With PBEsol, we obtain for B2 PdCu (space group Pm-3m) (-1.5% biaxial strain parallel to (110)) an electron-phonon coupling constant λ of 0.124 and an electrons' mean free path at 300 K of 27.12 nm.

Calculations on rock-salt HfN (space group Fm-3m) (at 20 GPa) with PBEsol (remark: doubtful) yield an electron-phonon coupling constant λ of 0.636.

Calculations on TiRu (space group Pm-3m) (on the lattice of VRu) with r2SCAN yield an electron-phonon coupling constant λ of 0.130 and an electrons' mean free path at 300 K of 40.74 nm.

With PBEsol, we obtain for face-centered cubic potassium metal an electron-phonon coupling constant λ of 0.112 and an electrons' mean free path at 300 K of 42.66 nm. As measured, K (Im-3m) has an electron–phonon coupling constant of 0.11 (point-contact (transport-like) lambda, free-electron model, point-contact spectroscopy).

With PBEsol, we obtain for metallic lithium (Li) (space group Fm-3m) (+1.2% biaxial strain parallel to (110)) an electron-phonon coupling constant λ of 0.362 and an electrons' mean free path at 300 K of 10.90 nm. Experimentally, unstrained Li (phase not stated) has an electron–phonon coupling constant of 0.41 (empirical, from tunnelling, Tc and specific heat).

Calculations on fcc elemental silver (+3% shear, axes [001] and [110]) with r2SCAN yield an electron-phonon coupling constant λ of 0.140 and an electrons' mean free path at 300 K of 49.27 nm. When unstrained Ag (Fm-3m) is measured, the electron–phonon coupling constant is 0.1 (empirical, from tunnelling, Tc and specific heat).

With PBEsol, we obtain for FeSi-type PdAl an electron-phonon coupling constant λ of 0.201 and an electrons' mean free path at 300 K of 15.10 nm.

With PBEsol, we obtain for bcc elemental sodium (+1% (110) biaxial strain, out-of-plane dimension fixed) an electron-phonon coupling constant λ of 0.194 and an electrons' mean free path at 300 K of 35.86 nm. As measured, unstrained Na (Im-3m) has an electron–phonon coupling constant of 0.16 (empirical, from tunnelling, Tc and specific heat).

Calculations on rutile iridium dioxide (-2.25% (100) biaxial strain, out-of-plane dimension fixed) with PBEsol yield an electron-phonon coupling constant λ of 0.161 and an electrons' mean free path at 300 K of 17.01 nm.

Calculations on CsCl-type LuAg with PBEsol yield an electron-phonon coupling constant λ of 0.282 and an electrons' mean free path at 300 K of 9.015 nm.

Calculations on face-centered cubic platinum with PBEsol yield an electron-phonon coupling constant λ of 0.549 and an electrons' mean free path at 300 K of 5.878 nm. As measured, it has an electron–phonon coupling constant of 0.6 (empirical, from tunnelling, Tc and specific heat).

Calculations on α-aluminium (+1% biaxial strain parallel to (110)) with PBEsol (remark: doubtful: the k-mesh, or the interpolation on it, may be too coarse) yield an electron-phonon coupling constant λ of 0.427 and an electrons' mean free path at 300 K of 21.92 nm. In experiments on unstrained Al (Fm-3m), the electron–phonon coupling constant is 0.4.

Calculations on B2 MgAg (space group Pm-3m) (+2.4% biaxial strain in the (110) plane) with PBEsol yield an electron-phonon coupling constant λ of 0.262 and an electrons' mean free path at 300 K of 22.61 nm.

With PBEsol, we obtain for C15 LuAl2 an electron-phonon coupling constant λ of 0.377 and an electrons' mean free path at 300 K of 6.726 nm.

Calculations on ZnCu (space group Pmma) (fixed AlCu cell) with PBEsol yield an electron-phonon coupling constant λ of 0.305 and an electrons' mean free path at 300 K of 18.28 nm.

Calculations on fcc copper (at 3 GPa) with PBEsol yield an electron-phonon coupling constant λ of 0.114 and an electrons' mean free path at 300 K of 41.88 nm. As measured, Cu (Fm-3m) at ambient pressure has an electron–phonon coupling constant of 0.08 (femtosecond pump-probe reflectivity).

With r2SCAN, we obtain for lanthanum monohydride (LaH) (space group P63/mmc) (remark: doubtful) an electron-phonon coupling constant λ of 0.503.

With r2SCAN, we obtain for HfRh3 (space group Pm-3m) an electron-phonon coupling constant λ of 0.373 and an electrons' mean free path at 300 K of 7.946 nm.

With r2SCAN, we obtain for titanium monosilicide (TiSi) (space group Fm-3m) (remark: doubtful) an electron-phonon coupling constant λ of 0.212 and an electrons' mean free path at 300 K of 10.47 nm.

Calculations on CsCl-type MgRh (space group Pm-3m) with r2SCAN yield an electron-phonon coupling constant λ of 0.185 and an electrons' mean free path at 300 K of 18.41 nm.

With PBEsol, we obtain for fcc calcium metal (space group Fm-3m) an electron-phonon coupling constant λ of 0.151 and an electrons' mean free path at 300 K of 15.82 nm.

Calculations on γ-TiCu (space group P4/nmm) (-1.2% biaxial strain parallel to (110)) with PBEsol yield an electron-phonon coupling constant λ of 0.282 and an electrons' mean free path at 300 K of 6.911 nm.

Calculations on fcc palladium with r2SCAN yield an electron-phonon coupling constant λ of 0.393 and an electrons' mean free path at 300 K of 7.832 nm.

Calculations on B2 SiRu with PBEsol yield an electron-phonon coupling constant λ of 0.150 and an electrons' mean free path at 300 K of 43.05 nm.

Calculations on fluorite-type lanthanum dihydride (space group Fm-3m) with r2SCAN yield an electron-phonon coupling constant λ of 0.260 and an electrons' mean free path at 300 K of 8.100 nm.

With PBEsol, we obtain for B2 RhAl (space group Pm-3m) an electron-phonon coupling constant λ of 0.117 and an electrons' mean free path at 300 K of 55.90 nm.

With PBEsol, we obtain for MoTiGe2Si2 (space group F222) an electron-phonon coupling constant λ of 0.513 and an electrons' mean free path at 300 K of 5.244 nm.

With PBEsol, we obtain for AlB2-type ZrB2 (space group P6/mmm) (+1% biaxial strain in the (10-10) plane) an electron-phonon coupling constant λ of 0.118 and an electrons' mean free path at 300 K of 47.81 nm.

With PBEsol, we obtain for B2 AuY (space group Pm-3m) (remark: doubtful) an electron-phonon coupling constant λ of 0.627 and an electrons' mean free path at 300 K of 4.434 nm.

Calculations on W3Ag (space group Pm-3m) with r2SCAN yield an electron-phonon coupling constant λ of 0.457 and an electrons' mean free path at 300 K of 7.297 nm.

Calculations on B2 IrAl (at 8 GPa) with r2SCAN yield an electron-phonon coupling constant λ of 0.092 and an electrons' mean free path at 300 K of 137.3 nm.

Calculations on CsCl-type ruthenium monoaluminide with r2SCAN yield an electron-phonon coupling constant λ of 0.390 and an electrons' mean free path at 300 K of 8.736 nm.